DFT results

r²SCAN gives In2O3 (Ia-3) doped with germanium to 9.5×10²⁰ cm⁻³ (3.12% of the indium sites) (periodic array of neutral dopants, site beside 6 O, at the undoped r2SCAN lattice, site symmetry -3) (remark: not checked against measurements; another form is close in energy, and other methods may prefer it) a mean nearest-neighbor distance of Ge of 1.961 Å, a displacement of Ge from the lattice site of 0.00 Å, a mean nearest-neighbor distance of the replaced atom in the undoped host of 2.183 Å, a mean linear lattice strain if the cell were freed of -0.175 %, a linear lattice strain per dopant density of -1.83 Å³ and a theoretical change in the band gap from the dopants' lattice strain alone of 0.030 eV. r²SCAN predicts that Si:Ge (Fd-3m, [Ge] = 2.3×10²⁰ cm⁻³, 0.463% of Si sites) (periodic array of neutral dopants, at the undoped r2SCAN lattice, site symmetry -43m) (remark: not checked against measurements; the relaxation didn't fully converge) has a mean nearest-neighbor distance of Ge of 2.393 Å, a displacement of Ge from the lattice site of 0.00 Å and a mean nearest-neighbor distance of the replaced atom in the undoped host of 2.357 Å. r²SCAN predicts that InP (F-43m) with Ge on 6.25% of the In sites (1.2×10²¹ cm⁻³) (periodic array of neutral dopants, at the undoped r2SCAN+rVV10 lattice, site symmetry -43m) (remark: not checked against measurements) has a mean nearest-neighbor distance of Ge of 2.448 Å, a displacement of Ge from the lattice site of 0.00 Å and a mean nearest-neighbor distance of the replaced atom in the undoped host of 2.549 Å. r²SCAN gives Si (Fd-3m) with Ge on 1.85% of the Si sites (9.2×10²⁰ cm⁻³) (periodic array of neutral dopants, at the undoped r2SCAN lattice, site symmetry -43m) (remark: not checked against measurements) a mean nearest-neighbor distance of Ge of 2.389 Å, a displacement of Ge from the lattice site of 0.00 Å and a mean nearest-neighbor distance of the replaced atom in the undoped host of 2.357 Å. r²SCAN gives Ge-doped 3C-SiC (F-43m) with 6.25% of the C sites substituted (3.0×10²¹ cm⁻³) (periodic array of neutral dopants, at the undoped r2SCAN lattice, site symmetry -43m) (remark: not checked against measurements) a mean nearest-neighbor distance of Ge of 2.155 Å, a displacement of Ge from the lattice site of 0.00 Å and a mean nearest-neighbor distance of the replaced atom in the undoped host of 1.887 Å. r²SCAN predicts that the P63mc phase of GaN incorporating 2.7×10²¹ Ge atoms per cm³ in place of 6.25% of its N atoms (periodic array of neutral dopants, at the undoped r2SCAN lattice, site symmetry 3m) (remark: not checked against measurements) has a mean nearest-neighbor distance of Ge of 2.207 Å, a shortest nearest-neighbor distance of Ge of 2.202 Å, a longest nearest-neighbor distance of Ge of 2.209 Å, a displacement of Ge from the lattice site of 0.14 Å and a mean nearest-neighbor distance of the replaced atom in the undoped host of 1.948 Å. r²SCAN gives β-Ga2O3:Ge (C2/m, [Ge] = 9.5×10²⁰ cm⁻³, on 2.5% of Ga sites) (periodic array of neutral dopants, site beside 4 O, at the undoped r2SCAN lattice, site symmetry m) (remark: not checked against measurements; another form is close in energy, and other methods may prefer it) a mean nearest-neighbor distance of Ge of 1.777 Å, a shortest nearest-neighbor distance of Ge of 1.768 Å, a longest nearest-neighbor distance of Ge of 1.789 Å, a displacement of Ge from the lattice site of 0.01 Å, a mean nearest-neighbor distance of the replaced atom in the undoped host of 1.847 Å and a mean linear lattice strain if the cell were freed of 0.177 %. r²SCAN gives InP (F-43m) with Ge on 3.7% of the In sites (7.3×10²⁰ cm⁻³) (periodic array of neutral dopants, at the undoped r2SCAN+rVV10 lattice, site symmetry -43m) (remark: not checked against measurements) a mean nearest-neighbor distance of Ge of 2.442 Å, a displacement of Ge from the lattice site of 0.00 Å and a mean nearest-neighbor distance of the replaced atom in the undoped host of 2.549 Å.